{"formula": "Fe3PdPtNi", "sg": "P4mm, #99", "xc": "r²SCAN", "remark": "not the ground state", "net moment [μB/atom]": 1.82}
{"formula": "Sn2FeTaO6", "sg": "P4/mmm, #123", "xc": "HSE", "remark": "not the ground state", "net moment [μB/atom]": 0.50}
{"formula": "Li4MnF7", "sg": "F-43m, #216", "xc": "r²SCAN", "net moment [μB/atom]": 0.33}
{"formula": "In2MnTiTe4", "sg": "I-42m, #121", "xc": "revPBE", "net moment [μB/atom]": 0.00}